First-principles data

rSCAN predicts that ordered Ga<sub>0.75</sub>Al<sub>0.25</sub>P (space group P3m1) (uniaxial strain ∥ [0001]: +1%) has a theoretical min. direct gap of 1.954 eV.

GGA-PBEsol predicts that Bi<sub>2</sub>Cd<sub>3</sub> (space group Pn-3m) has an average volume per atom of 33 Å3/atom.

PET-OMat-S (machine-learned potential) predicts that VTaHfN<sub>3</sub> (space group P3m1) has a compression modulus of 258 GPa.

GGA-PBEsol predicts that Cs2Sn2Cl3Br3 (space group Pmm2) (-1.2% biaxial strain in the (001) plane) has a strain-induced change in total energy of 1.347 meV/atom and a mean in-plane stress (negative in compression) of -0.471 GPa.